CCSD(T)//ωB97X-D3(BJ) predicts that I atom loss from gaseous SiF2BrI to form SiF2Br (remark: not checked against measurements) has a bond dissociation energy at 0 K of 3.22 eV. r2SCAN on r2SCAN+rVV10 geometries predicts that one HCl molecule in Si27C18O45H54 model of organosilicate glass (SiCOH) with a methyl-to-silicon ratio of 2:3 (at one cell's lowest site, centred 3.13 Å from the nearest atom of the undisturbed glass, closest contact H to O 1.93 Å) (remark: not checked against measurements; the glass is a bond-switching model) has a solution energy (relative to the free gas, negative if bound) of -0.21 eV.